r2SCAN+rVV10 run on CsBiP₂S₆ (P2₁) finished: theoretical minimum vertical band gap in the presence of SOC = 1.97 eV